Computed values

| crystal | space group | system | theory | result |
|---|---|---|---|---|
| OsAc$_2$NaO$_6$ | P2$_1$/c, monoclinic | - | r2SCAN | sizes of spin moments (with spin-orbit coupling, Os) 1.33 μB |
| TiRhAl | P63/mmc | - | r2SCAN | electrons per atom (filled shells, Ti 3d) 2.9; band centre from the Fermi level (filled shells, Ti 3d) -1.87 eV; electrons per atom (filled shells, Rh 4d) 8.4; band centre from the Fermi level (filled shells, Rh 4d) -3.01 eV; electrons per atom (filled shells, Al 3p) 2.3; band centre from the Fermi level (filled shells, Al 3p) -3.22 eV |
| La2IrAu3Al4 | P-4m2 | 193Ir Mössbauer spectrum | r2SCAN | isomer shift against Ir metal (Ir) 0.54 mm/s |
| Au$_{14}$AgPd | Amm2, orthorhombic | - | r2SCAN | energy of formation -0.03 eV per atom |